Simulation summary

According to rev-vdW-DF2 on r²SCAN+rVV10 geometries, single Nb atom on freestanding pristine hexagonal bilayer SiO<sub>2</sub> (remark: not checked against measurements) has a barrier to cross the sheet from its landing position of 0.64 eV and a penetration barrier through the sheet from the most stable site of 1.66 eV. At the HSE06 hybrid DFT level, a nearest-neighbor N<sub>i</sub>–N<sub>i</sub> pair in monoclinic hafnium(IV) oxide (charge -1, spin 1/2, about Ci symmetry, nucleus: N with 1 N at 1.16 Å and 3 Hf at 2.12 to 2.82 Å, part of the defect and with the most spin, mean of 2 alike) shows an integrated p spin density inside the atomic PAW sphere of 0.225 electrons. According to HSE06 hybrid DFT, oxygen-vacancy–sulfur complex near the interface of an amorphous Al<sub>2</sub>O<sub>3</sub> film on amorphous InGaZn<sub>4</sub>O<sub>7</sub> (d<sub>int</sub> = 0.2 Å (in a-Al<sub>2</sub>O<sub>3</sub>, from interface #1)) (remark: one site in one model) has a net spin moment, q = +3 of 1 μB, a d<sub>min</sub> of the S atom (bond to O, q = +3) of 1.569 Å, an intrinsic atomic orbital (IAO) partial charge of S in charge state +3 of 0.45 e and a largest atomic Hirshfeld spin population, on S, charge state +3 of 0.48 μB. According to ωB97X-D3(BJ), gaseous Fe(PF3)3⁺ (quartet, cation of: tris(trifluorophosphine)iron) has a Fe(center)–P(ligand) distance of 2.327 Å, a smallest P–Fe–P bond angle of 112 deg and a largest P–Fe–P bond angle of 114 deg. At the DD-PBE0 on HSE06 geometries level, Si on Zn's site next to a vacancy of Zn in wurtzite ZnO in P63mc (charge +2, spin 1, about Cs symmetry, nucleus: Si with 4 O at 1.62 to 1.68 Å, part of the defect, 4.85 Å from the atom with the most spin) (remark: the isotropic part lacks core polarization) shows an isotropic HFCC of ²⁹Si of 0.10 MHz and an axial component b of the ²⁹Si hyperfine tensor (A∥ = a + 2b) of -0.10 MHz. According to transition-state theory on r²SCAN+rVV10, the reaction [CH3S]* + MoCl5 → Cl* + [CH3S]MoCl4* at a full inhibitor layer of methanethiol (bound by MeSH → CH3S* + ½ H2; 6.2 per nm²), less one molecule per cell, on TiN (100), bare (1.78 nm² supercell, gas pressure 10 Pa) (remark: not checked against measurements; from a constrained structure, not a true saddle; in the adsorbed product the ligand only bridges to the surface; its electronic state is in doubt; the adsorbed precursor is ionized, so this holds only at about one per cell; the product can fall back, so it assumes a further step that takes 1 s; the top may be a constrained point on the way into the layer; with estimated vibrations) has a log10 of the net turnover frequency in s⁻¹ at 250 °C, neglecting competing reactions of 4.1, a log10 of the net turnover frequency in s⁻¹ at 400 °C, neglecting competing reactions of 3.5 and a log10 of the net turnover frequency in s⁻¹ at 550 °C, neglecting competing reactions of 0.3. According to PBEsol (partly with r²SCAN force constants) + T-matrix and Boltzmann transport, the Fe<sub>In</sub> defect in IGZO (ZnInGaO<sub>4</sub>) in R3m (ordered structure, charge state +2, 3 unpaired electrons, free-carrier scattering neglected, defect concentration 1 × 10²⁰ cm⁻³) (remark: the same calculation in r2SCAN missed its lab check on dopants that give free carriers; leaves out scattering by the defect's spin or reorientation; the change in the bonds probably reaches beyond the atoms calculated; the real, disordered material conducts heat much less well) has an average phonon-defect scattering rate at 0.5 THz due to the mass difference only of 0.0043 ns⁻¹, an average phonon-defect scattering rate at 1 THz due to the mass difference only of 0.065 ns⁻¹, an average phonon-defect scattering rate at 1.5 THz due to the mass difference only of 0.35 ns⁻¹, an average phonon-defect scattering rate at 2 THz due to the mass difference only of 0.81 ns⁻¹, an average phonon-defect scattering rate at 3 THz due to the mass difference only of 11 ns⁻¹ and an average phonon-defect scattering rate at 4 THz due to the mass difference only of 17 ns⁻¹. According to transition-state theory on r²SCAN+rVV10, one Ar atom in amorphous phase of Nb<sub>2</sub>O<sub>5</sub> (bottleneck of one cell, ring = 5 Nb + 5 O, d(bottleneck center–nearest atom) = 1.91 Å in the unperturbed host, guest–host d<sub>min</sub> = 2.48 Å for Ar···O) (remark: not checked against measurements; a learned potential made the glass; bonds of the glass change; uncertain by an order of magnitude or more; a real film may be far more permeable) has a log₁₀ gas permeability in mol·m/(m²·s·Pa), that cell, dilute limit, 25 °C of -62.5, a log₁₀ gas permeability in mol·m/(m²·s·Pa), that cell, dilute limit, 200 °C of -44.7 and a log₁₀ gas permeability in mol·m/(m²·s·Pa), that cell, dilute limit, 400 °C of -35.7. According to r²SCAN+rVV10, polar orthorhombic (Pca21) HfO2 with Al on 6.25% of the cation sites and compensating vacancies on 1.56% of the O sites ((001) film at +1% biaxial strain, one quasi-random Hf30Al2O63 cell) (remark: not checked against measurements) has an a-axis length of 5.275 Å, a b of 5.048 Å and a unit-cell parameter c of 5.006 Å. At the optB88-vdW//rev-vdW-DF2 level, the reaction Ru(dmbd)(CO)3* + O* → Ru(dmbd)(CO)2* + CO2* on Ru(0001) (dmbd: 2,3-dimethylbutadiene) (remark: the same calculation in rev-vdW-DF2 missed its lab check; a ligand is bound by another atom than usual; only an estimate, as no saddle converged) shows a reaction barrier referenced to the separately adsorbed reactants of 1.86 eV. At the CCSD(T)//ωB97X-D3(BJ) level, the gas-phase dissociative electron attachment e⁻ + Ga(OEt)2 → Ga(OEt) + OEt⁻ (remark: not checked against measurements) shows a thermochemical threshold at 0 K of -0.08 eV. According to PBE0-D3(BJ), the gas-phase reaction Rh(Me-amd)(C2H4)2 + NH3 → Rh(NH2)(C2H4)2 + HMe-amd (Me-amd: N,N'-dimethylacetamidinato) (remark: not checked against measurements) has a reaction enthalpy ΔH<sub>r</sub> at T = 298 K of 123.0 kJ/mol and an entropy of reaction at 298 K and 1 bar of 30 J/(mol K). At the PBE0-D3(BJ)/SMD//B3LYP-D4 level, Si–N acid hydrolysis with H<sub>3</sub>O⁺(aq) at Si(NH<sub>2</sub>)<sub>2</sub>-NH in cyclo-Si(NH<sub>2</sub>)<sub>2</sub>NH(SiH<sub>2</sub>NH)<sub>2</sub> (Si3N4 cluster model) (3 additional explicit H₂O, etchant at 1 mol L⁻¹, associative reaction path) (remark: this method missed its lab check; probably overstates the barrier, as another protonated group would leave first; another path, with a much lower barrier, may be taken instead; ωB97M-V's Si-N barriers are far below those from measured etch rates) shows a ΔG‡ at 25 °C (maximum rise in G from the reactants or any prior minimum) of 59.7 kJ/mol and a log10 of the pseudo-first-order Eyring rate constant per bond in s⁻¹ at 25 °C and 1 mol/L etchant of 2.3. According to rev-vdW-DF2, Ni(iPr-dad) adsorbed on Al/Ni-terminated NiAl(110) (iPr-dad: 1,4-diisopropyl-1,4-diazabutadiene) has a Bader charge on the adsorbate (net) of -0.19 e, a work-function difference between the surface with and without the adsorbate, one adsorbate per 1.64 nm² of -0.91 eV and a highest harmonic vibrational frequency of the adsorbate of 3056 1/cm. At the HSE06 hybrid DFT level, O-vacancy-assisted migration of O-site F in cubic diindium trioxide (path: the lowest for long-range travel, charge +3) (remark: the pair may not be bound; not checked against measurements) shows a migration energy of 1.09 eV. At the PBEsol on rescaled r²SCAN geometries level, an isolated 1.15 nm thick (111) slab of aluminium (Al) in Fm-3m (5 layers of atoms, upper face decorated with ordered nitrogen adatoms (7.3 nm⁻²), J ∥ [10-1], T = 300 K) (remark: not checked against measurements) shows a ballistic Landauer conductance per width of 11.3 G₀/nm, a ballistic conductance per unit cross-sectional area of 0.753 ×10¹⁵ S/m², a ballistic conductance per unit area normalised by its bulk value of 0.517, a CRTA conductivity divided by the bulk value at identical τ of 0.286 and a ballistic conductance relative to the clean film along the same crystal direction of 0.549. At the HSE06 ΔSCF on r²SCAN+rVV10 geometries level, a Hf atom (in Cl2Hf; bonded to 2 Cl, and to 4 O of the surface) of the adsorbed product of the step HfCl3* → HfCl2* + Cl* (earlier: HfCl4 dissociates at its bond to Cl) on bare α-Al2O3(0001) (coverage 0.73 per nm²) (remark: not checked against measurements; the product may have lower forms; less sure for a transition metal in a compound) shows a Hf 4f7/2 chemical shift referenced to the hafnium atom bonded to 4 Cl in the free HfCl<sub>4</sub> molecule of -1.73 eV. According to ωB97M-V/SMD//B3LYP-D4, the aqueous oxidation of the Si-As bond of Si(OH)3-AsH2 (a cluster model of arsenic-doped silicon) by H2O2 (3 further explicit waters, etchant at 1 mol/L, multistep oxidation) (remark: this method missed its lab check) has a ΔE<sub>elec</sub> of the reactant complex vs. separated reactants of -43.3 kJ/mol, an electronic energy ΔE of transition state 1 (hydrogen transfer and Si–O bond formation) referenced to the free reactants of 16.3 kJ/mol, an E<sub>el</sub>(INT1, adduct) − E<sub>el</sub>(separated reactants) of 12.1 kJ/mol, a relative electronic energy of TS2 (H transfer, separated reactants as zero) of 12.4 kJ/mol, an INT2 (adduct) electronic energy relative to infinitely separated reactants of -2.9 kJ/mol and an electronic energy of the third transition state relative to the separated reactants (As-O forms, Si-As breaks, O-O breaks and H transfer) of 37.6 kJ/mol. According to r²SCAN on HSE06 geometries, a nearest-neighbor F<sub>i</sub>–C<sub>O</sub> pair in alpha-quartz silicon(IV) oxide (charge 0, spin 1/2, about C1 symmetry, nucleus: Si with 3 O at 1.61 Å and 1 C at 1.82 Å, 1.82 Å from the atom with the most spin, mean of 2 alike) has a net unpaired spin inside the atomic Voronoi polyhedron of 0.016 electrons. According to HSE06 hybrid DFT, the oxygen vacancy near the interface of nitridation-treated SiO<sub>2</sub> on the polar surfaces of 4H-SiC (interface 2: nitrided SiO<sub>2</sub>/4H-SiC(000-1), C face, depth into amorphous SiO<sub>2</sub>: 2.3 Å, site coordination: 2 Si) (remark: one site in one model; a metastable level; this method missed its lab check) has a +1/0 CTL referenced to the 4H-SiC VBM of 0.64 eV, an ε(+1/0) relative to the conduction band minimum of 4H-SiC, measured downward of 2.49 eV, an ε(+1/0) − E<sub>VBM</sub>, a-SiO<sub>2</sub> of 2.93 eV and an E<sub>c</sub> − E(+1/0), amorphous SiO<sub>2</sub> of 4.54 eV. At the r²SCAN+rVV10 level, the ligand transfer F* + Ga(NMe2)3 → NMe2* + GaF(NMe2)2, which hands NMe2 to a top Hf atom (originally bonded to 6 F) on HfF<sub>4</sub> (100) surface (surface unit cell of 1.52 nm²) (remark: this method missed its lab check on barriers; a higher saddle may lie on the way; a lower path may exist) shows a barrier height measured from the adsorbed state of 0.80 eV, a TS energy relative to separated reactants of -1.97 eV, an activation energy of the reverse reaction, measured from the adsorbed products of 0.23 eV and an effective activation energy E<sub>a</sub>,eff (largest uphill climb from any state to a later one, desorption included) of 2.72 eV. According to binary-encounter-Bethe (BEB) theory on Hartree-Fock orbitals with an ωB97M-V threshold, gaseous ZrCpH2 (name: (cyclopentadienyl)dihydridozirconium) (remark: not checked against measurements; Hartree-Fock's electronic state may differ from DFT's) has a maximum total EI cross section of 16.5 Å² and an electron energy at the ionization cross section maximum of 68 eV. According to r²SCAN+rVV10, bare Ag(100) following bromine adsorption, 18.1 × 10¹⁴ cm⁻² Br added (surface unit cell of 1.33 nm²) (remark: a rebuilt layer, which a real surface needn't reach; from a provisional projection) has a bond-averaged Br–Ag ICOHP for added Br with 5-fold Ag coordination and at least one bonded Ag more than 0.6 Å above it of -0.65 eV and an ICOBI_avg(Br–Ag) for introduced Br bound to 5 Ag (the highest of them more than 0.6 Å above that Br) of 0.11. At the LC-ωPBE-D3(BJ)/SMD//B3LYP-D4 level, the aqueous cleavage of the Si-N bond of Si(NH2)F2-NH2 (a cluster model of silicon nitride) by F⁻ (3 further explicit waters, etchant at 1 mol/L, associative path) (remark: this method missed its lab check; in ωB97M-V/SMD it lies below a neighboring minimum, so is no barrier from that side) shows a ΔG(separated reactants → TS3) at 25 °C with 2 H transfers in TS3 of 24.2 kJ/mol.